First-principles data

Q: What does r2SCAN+rVV10 give for ScCu4In (space group F-43m) (+0.8% uniaxial strain along [001])?
A: The volume is 14 Å³/atom.